DFT results

Compound; Space group; Case; Method; Remark; Calculated widest gap near the Fermi level [eV]; Calculated gap between filled and empty levels [eV]
Hg2Zn3S5; Cm; neutral S vacancy (site 4 of 5), 30-atom cell; PBE0@PBE; -; 2.072; 2.072
P2-sodium cobalt oxide; -; Co-site Pt, on 1 of 8 sublattice sites; PW91; doubtful: the moment doesn't fit the electron count, so bands are partly filled on this k-mesh; 0.662; 0.000